We ran r2SCAN-L on CuBi3O6 (P2/m) and found that its volume is 15 Å³ per atom.
When Ba₃SnS₄ (Pmm2) (pressure: 6 GPa) is calculated with HSE, the volume is 27 Å³ per atom.
We ran HSE on CuIn4P4Se (R3m) and found that its volume is 25 Å³ per atom.
When Co₄ZrTaSi₄ (Cmmm) (biaxially strained by -0.8% in the (001) plane) is calculated with PET-MAD-S 1.6 (machine-learned potential), the volume is 13 Å³ per atom.
When TaW₅ (Cmmm) (-3.6% strain applied along the [001] axis) is calculated with HISS, the volume is 16 Å³ per atom.
When V₃SnN (Pm-3m) is calculated with GGA-PBEsol, the volume is 13 Å³ per atom.
We ran LAK on Sc₆Sn₂O (Fm-3m) and found that its volume is 21 Å³ per atom.
We ran mBEEF on ordered MgSe₀.₅Te₀.₅ (P3m1) (pressure: 3 GPa) and found that its volume is 28 Å³ per atom.
We ran SevenNet-l3i5 (machine-learned potential) on Mg₃Ti₂ (R-3m) and found that its volume is 20 Å³ per atom.
We ran r²SCAN on CaPtGaAl₂ (I4mm) and found that its volume is 19 Å³ per atom.
When Ca₃PBr₃ (Pm-3m) (-1.5% strain applied along the [001] axis) is calculated with r2SCAN+D3(BJ), the volume is 28 Å³ per atom.
We ran r²SCAN on VRu₂Zn (P4/mmm) and found that its volume is 13 Å³ per atom.
When Ag₂Ga₂TeS₃ (C2) is calculated with GGA-PBEsol, the volume is 23 Å³ per atom.
We ran r²SCAN on YZn₂Ge (P4/mmm) (biaxially strained by +2.4% in the (001) plane) and found that its volume is 19 Å³ per atom.
We ran GGA-PBEsol on ordered Sr₀.₅Ca₁.₅Bi₃ (C2) and found that its volume is 32 Å³ per atom.
We ran HSE on NbAu3 (P4/nmm) and found that its volume is 18 Å³ per atom.
When TlSrFCl₂ (P2₁/m) is calculated with rev-vdW-DF2, the volume is 28 Å³ per atom.
We ran r²SCAN on D022 NbAl3 (I4/mmm) (-1.6% biaxial strain in the (110) plane) and found that its volume is 15 Å³ per atom.
When Ge₃SnS₂Se₂ (Cmmm) is calculated with HSE, the volume is 22 Å³ per atom.
When ordered Mg₀.₆Zn₀.₄Se (I-4m2) (+2% strain applied along the [110] axis) is calculated with MACE-MPA-0 (machine-learned potential), the volume is 26 Å³ per atom.
When FeCu4S4 (I-42m) (+3% uniaxial strain along [001]) is calculated with HISS, the volume is 17 Å³ per atom.
We ran mBEEF on Hf₂TiMnAl₃ (P6mm) (remark: doubtful) and found that its volume is 17 Å³ per atom.
When AsP₃ (R3) is calculated with LDA, the volume is 19 Å³ per atom.
When Sr4TeSe3 (P4/mmm) is calculated with GGA-PBEsol, the volume is 31 Å³ per atom.